Q: What does r²SCAN+rVV10//rev-vdW-DF2 give for Ni(Me-amd) adsorbed on Ni(111) (Me-amd: N,N'-dimethylacetamidinate) (remark: the same calculation in rev-vdW-DF2 missed its lab check)?
A: The ΔE_form (ref. Ni(s), CH4(g), NH3(g), H2(g)) is 4.50 eV.